r²SCAN gives the (01-12) surface plane of rhombohedral Ta2CoAl3 (R-3m) (a half layer of Al termination above Ta) a directionally averaged tensile surface stress of 3.5 N/m.

r²SCAN+rVV10 with HSE06 band edges gives tetragonal Mg3CdTe4 (P-4m2) a p-type limit of E_F − E_V of 0.21 eV and a depth of the n-type pinning level below E_C of 0.21 eV.

r²SCAN+rVV10 predicts that the (001) surface plane of monoclinic Y5SbTe5 (C2/m) (Te termination above YTe) has an E_vac − E_F of 4.81 eV.

HSE gives O vacancy in MgS2O7 (P-1) (site 2i at 0.22 0.52 0.86) (remark: From another starting structure this defect rearranged the whole cell, so a lower form exists, its energies are upper limits, and its levels may be wrong) a charge-state transition level (2+/1+) referenced to the VBM of 0.83 eV, a charge-state transition level (2+/1+) under the CBM of 7.03 eV, a charge-state transition level (1+/0) referenced to the VBM of 1.42 eV, a donor ionization energy (1+/0) of 6.44 eV, an acceptor ionization energy (0/1-) of 5.23 eV and a charge-state transition level (0/1-) under the CBM of 2.63 eV.

HSE gives the (100) surface plane of cubic Rb3BiSe3 (P213) (Se termination above Rb, from the bulk band edges) an EA of 1.75 eV.

HSE gives a silicon-on-germanium substitution next to hydrogen at an interstitial site (Si_Ge–H_i) in rutile GeO2 (P42/mnm) an association energy for Fermi energy at the valence band edge (positive means attraction) of 0.14 eV, an association energy for Fermi energy at mid-gap (positive means attraction) of 0.14 eV, an association energy for Fermi energy at the conduction band edge (positive means attraction) of 0.14 eV and an association energy for neutral pair from neutral constituents (positive means attraction) of 0.14 eV.

PBE0 predicts that a lithium-on-gallium substitution next to hydrogen at an interstitial site (Li_Ga–H_i) in monoclinic Ga2O3 has a charge-state transition level (1+/0) referenced to the VBM of 1.43 eV and an acceptor ionization energy (0/1-) of 1.72 eV.

r²SCAN with HSE06 band edges predicts that NaCdAs (Pnma) has a p-type limit of E_F − E_V of -0.72 eV and a depth of the n-type pinning level below E_C of -0.75 eV.

CCSD(T) embedded in RPA+ gives Fe migration by the interstitial mechanism in SnO (tetragonal, charge +1, unpaired electrons: 3) (remark: The program warned of embedding_open_shell_cut; this method missed its lab check) a ΔE_m for migration in the (0 0 1) plane of 0.48 eV.

r²SCAN+rVV10 gives the (110) surface plane of cubic HgCd7Te8 (F-43m) (a half layer of Cd4Te4 termination above HgCd3Te4) a directionally averaged tensile surface stress of 0.2 N/m.

r²SCAN with HSE06 band edges gives Si on Ga's site in SrGa2O4 (P21/c) (site 4e at 0.22 0.56 0.37, in the growth that favours it most) (remark: further charges may be stable) a formation energy at the VBM for charge state +1 of -3.22 eV and a formation energy at the VBM for charge state -1 of 7.25 eV.

r²SCAN gives the (001) surface plane of orthorhombic Lu3Cu4Si4 (Immm) (a half layer of Lu termination above LuSi2) an E_vac − E_F of 2.70 eV.

HSE gives a randomly mixed alloy of NixCr1−xO (x = 0.75) (Fm-3m) (remark: The cell didn't keep the structure that is given, since it was strained by 4%, so its values are those of a distorted form) a theoretical band gap of 1.99 eV.

r²SCAN+rVV10 gives a dilute Si solute in LaScSb (I4/mmm) (remark: it replaces Sb) a dissolution energy at saturation of 0.26 eV and a volume difference relative to the pure host of -8.7 Å³ per solute atom.

r²SCAN with HSE06 band edges predicts that interstitial Co in ZrO2 (Pca21) (in the growth that favours it most) (remark: further charges may be stable) has a formation energy at the VBM for charge state +4 of -5.20 eV, a formation energy at the VBM for charge state +3 of -4.66 eV, a formation energy at the VBM for charge state +2 of -2.71 eV, a formation energy at the VBM for charge state +1 of -0.13 eV, a formation energy at the VBM for charge state 0 of 3.69 eV and a formation energy at the VBM for charge state -1 of 8.35 eV.

DD-RSH-CAM gives interstitial oxygen (O_i) in cubic SnO2 (Pa-3) a charge-state transition level (2+/1+) referenced to the VBM of 1.38 eV, a charge-state transition level (2+/1+) under the CBM of 2.04 eV, a charge-state transition level (1+/0) referenced to the VBM of 1.88 eV and a donor ionization energy (1+/0) of 1.54 eV.

r²SCAN+rVV10 with HSE06 band edges gives Br on Te's site in BiGaTe (Cm) (site 2a at 0.25 0 0.68, in the growth that favours it most) (remark: further charges may be stable) a formation energy ΔE_f with the Fermi level at the center of the bandgap of 0.69 eV.

r²SCAN with HSE06 band edges predicts that La on Ca's site in Ca2CuZn2P3 (P63/mmc) has a charge-state transition level (1+/0) referenced to the VBM of 0.77 eV and a donor ionization energy (1+/0) of 0.12 eV.

r²SCAN with HSE06 band edges gives nitrogen on the oxygen site (N_O) in cubic Zn4P6ON12 (I-43m) (remark: further charges may be stable) a number of unpaired electrons (q = 0) of 1 and a number of unpaired electrons (q = -1) of 0.00.

r²SCAN with HSE06 band edges predicts that Li on Be's site in Na2BeSiO4 (P21/c) (in the growth that favours it most) (remark: further charges may be stable) has a formation energy at the VBM for charge state +1 of 2.09 eV, a formation energy at the VBM for charge state 0 of 1.10 eV and a formation energy at the VBM for charge state -1 of 3.20 eV.

r²SCAN predicts that Lu on Hf's site next to Sr on Hf's site in monoclinic HfO2 (P21/c) (remark: the host may rearrange around Lu_Hf–Sr_Hf(+2); the host may rearrange around Lu_Hf–Sr_Hf(0)) has a charge-state transition level (2+/0) referenced to the VBM of -0.40 eV.

r²SCAN gives hexagonal CrRhAs (P-62m) an E_form of -0.43 eV per atom.

r²SCAN gives the (211) surface plane of orthorhombic ScNiB4 (Pbam) (ScNiB4 termination above ScNiB4) an E_vac − E_F of 4.44 eV.

HSE predicts that the (011) surface of MgVF6 (P-1) (ending in F over 2 F, from the bulk band edges) has an ionization energy of 9.47 eV.

r²SCAN gives the (001) surface plane of tetragonal CaNi2Si2 (I4/mmm) (Ca termination above Si) an E_vac − E_F of 2.54 eV.

r²SCAN with HSE06 band edges gives N on O's site in Pb3GeO5 (P21) (site 2a at 0.33 0.09 0.31, in the growth that favours it most) a formation energy ΔE_f with the Fermi level at the center of the bandgap of 2.39 eV.

r²SCAN gives the (101) surface plane of tetragonal CaRh2Si2 (I4/mmm) (a half layer of Ca termination above Rh) a directionally averaged tensile surface stress of 1.1 N/m.

r²SCAN predicts that a gallium-on-hafnium substitution next to a lanthanum-on-hafnium substitution (Ga_Hf–La_Hf) in monoclinic HfZrO4 (Pc) (an ordered alloy) (remark: the host may rearrange around Ga_Hf–La_Hf(0)) has a metastable acceptor ionization energy (0/1-) of 0.90 eV.

r²SCAN with HSE06 band edges gives gallium on the strontium site (Ga_Sr) in monoclinic Sr3Ga2P4 (C2/c) (site 8f at 0.12 0.37 0.54, in the growth that favours it most) (remark: further charges may be stable) a formation energy ΔE_f with the Fermi level at the center of the bandgap of 1.26 eV.

r²SCAN gives As on Ge's site next to a vacancy of Ge in diamond-cubic Ge (Fd-3m) an acceptor ionization energy (0/1-) of 0.06 eV and a charge-state transition level (1-/2-) referenced to the VBM of 0.26 eV.

r²SCAN predicts that the (210) surface plane of tetragonal Ru4Al3B2 (P4/mmm) (a half layer of Al termination above Ru) has a γ_surf of 2.56 J m-2.

r²SCAN+U gives the (0001) surface plane of trigonal Al4Cr2O9 (P-3c1) (Al termination above 3 O, from the bulk band edges) an EA of 2.12 eV.